Calculated properties

* NiFe3V2(PO4)6 (P1, triclinic): r²SCAN+U principal component of the electric field gradient at the nickel site 0.72 ×10²¹ V/m², (Vxx − Vyy)/Vzz at the Ni site 0.55, magnitude of the Ni quadrupole coupling constant 2.84 MHz, highest pure quadrupole resonance frequency of nickel 1.49 MHz
* Sr2Pd3CuAl4 (P-4m2, tetragonal): r2SCAN principal component of the electric field gradient at the strontium site 1.84 ×10²¹ V/m², (Vxx − Vyy)/Vzz at the Sr site 0.07, magnitude of the Sr quadrupole coupling constant 13.6 MHz, highest pure quadrupole resonance frequency of strontium 2.26 MHz, principal component of the electric field gradient at the copper site 3.70 ×10²¹ V/m², (Vxx − Vyy)/Vzz at the Cu site 0.00
* SrPdCr2O8 (P-3, trigonal): r2SCAN principal component of the electric field gradient at the strontium site -8.93 ×10²¹ V/m², (Vxx − Vyy)/Vzz at the Sr site 0.00, magnitude of the Sr quadrupole coupling constant 65.9 MHz, highest pure quadrupole resonance frequency of strontium 11.0 MHz, principal component of the electric field gradient at the chromium site 2.22 ×10²¹ V/m², (Vxx − Vyy)/Vzz at the Cr site 0.00
* Cu6InAl6 (Immm, orthorhombic): r2SCAN principal component of the electric field gradient at the indium site -0.71 ×10²¹ V/m², (Vxx − Vyy)/Vzz at the In site 0.17, magnitude of the In quadrupole coupling constant 13.3 MHz, highest pure quadrupole resonance frequency of indium 2.21 MHz
* SrAu2Sn2 (C2/m): r2SCAN principal component of the electric field gradient at the strontium site -2.95 ×10²¹ V/m², (Vxx − Vyy)/Vzz at the Sr site 0.24, magnitude of the Sr quadrupole coupling constant 21.7 MHz, highest pure quadrupole resonance frequency of strontium 3.60 MHz, principal component of the electric field gradient at the tin site 8.17 ×10²¹ V/m², (Vxx − Vyy)/Vzz at the Sn site 0.35
* Ba3Zn2Si4 (C2/m): r2SCAN principal component of the electric field gradient at the zinc site 8.84 ×10²¹ V/m², (Vxx − Vyy)/Vzz at the Zn site 0.23, magnitude of the Zn quadrupole coupling constant 26.1 MHz, highest pure quadrupole resonance frequency of zinc 7.75 MHz
* Mg5MnSb4 (P3m1, trigonal): r²SCAN+rVV10 principal component of the electric field gradient at the manganese site -0.46 ×10²¹ V/m², (Vxx − Vyy)/Vzz at the Mn site 0.86, magnitude of the Mn quadrupole coupling constant 3.71 MHz, highest pure quadrupole resonance frequency of manganese 1.00 MHz
* Ni14RhGe (Amm2, orthorhombic): r2SCAN principal component of the electric field gradient at the rhodium site -1.99 ×10²¹ V/m², (Vxx − Vyy)/Vzz at the Rh site 0.51, principal component of the electric field gradient at the germanium site -4.74 ×10²¹ V/m², (Vxx − Vyy)/Vzz at the Ge site 0.10, magnitude of the Ge quadrupole coupling constant 22.5 MHz, highest pure quadrupole resonance frequency of germanium 3.74 MHz
* Tl2Zn2Si8O19 (C2, monoclinic): r2SCAN principal component of the electric field gradient at the thallium site -4.66 ×10²¹ V/m², (Vxx − Vyy)/Vzz at the Tl site 0.48, principal component of the electric field gradient at the zinc site -5.23 ×10²¹ V/m², (Vxx − Vyy)/Vzz at the Zn site 0.63, magnitude of the Zn quadrupole coupling constant 15.4 MHz, highest pure quadrupole resonance frequency of zinc 4.35 MHz
* Cu2FeGa (P4/mmm, tetragonal): r2SCAN principal component of the electric field gradient at the copper site -3.17 ×10²¹ V/m², (Vxx − Vyy)/Vzz at the Cu site 0.84, magnitude of the Cu quadrupole coupling constant 16.9 MHz, highest pure quadrupole resonance frequency of copper 9.37 MHz, principal component of the electric field gradient at the iron site 0.39 ×10²¹ V/m², (Vxx − Vyy)/Vzz at the Fe site 0.00
* K2PbZn2Se4 (C2/m): r²SCAN+rVV10 principal component of the electric field gradient at the potassium site -0.25 ×10²¹ V/m², (Vxx − Vyy)/Vzz at the K site 0.24, magnitude of the K quadrupole coupling constant 0.364 MHz, highest pure quadrupole resonance frequency of potassium 0.184 MHz, principal component of the electric field gradient at the lead site 28.4 ×10²¹ V/m², (Vxx − Vyy)/Vzz at the Pb site 0.03
* V6Sn2C (P-62m): r2SCAN principal component of the electric field gradient at the tin site 18.9 ×10²¹ V/m², (Vxx − Vyy)/Vzz at the Sn site 0.04, principal component of the electric field gradient at the carbon site -0.40 ×10²¹ V/m², (Vxx − Vyy)/Vzz at the C site 0.03
* YPtZnAl2 (I4mm, tetragonal): r2SCAN principal component of the electric field gradient at the yttrium site 5.81 ×10²¹ V/m², (Vxx − Vyy)/Vzz at the Y site 0.00, principal component of the electric field gradient at the zinc site -2.10 ×10²¹ V/m², (Vxx − Vyy)/Vzz at the Zn site 0.00, magnitude of the Zn quadrupole coupling constant 6.20 MHz, highest pure quadrupole resonance frequency of zinc 1.86 MHz
* U4C2N (R-3m): r2SCAN principal component of the electric field gradient at the carbon site -0.47 ×10²¹ V/m², (Vxx − Vyy)/Vzz at the C site 0.00, principal component of the electric field gradient at the nitrogen site -0.44 ×10²¹ V/m², (Vxx − Vyy)/Vzz at the N site 0.00, magnitude of the N quadrupole coupling constant 0.217 MHz, highest pure quadrupole resonance frequency of nitrogen 0.163 MHz
* Li3Mg2USe6 (C2/m, monoclinic): r2SCAN principal component of the electric field gradient at the magnesium site 0.052 ×10²¹ V/m², (Vxx − Vyy)/Vzz at the Mg site 0.39, magnitude of the Mg quadrupole coupling constant 0.249 MHz, highest pure quadrupole resonance frequency of magnesium 0.073 MHz
* MgZnSnO4 (Imma, orthorhombic): r2SCAN principal component of the electric field gradient at the magnesium site 0.82 ×10²¹ V/m², (Vxx − Vyy)/Vzz at the Mg site 0.02, magnitude of the Mg quadrupole coupling constant 3.96 MHz, highest pure quadrupole resonance frequency of magnesium 1.19 MHz, principal component of the electric field gradient at the zinc site -2.36 ×10²¹ V/m², (Vxx − Vyy)/Vzz at the Zn site 0.79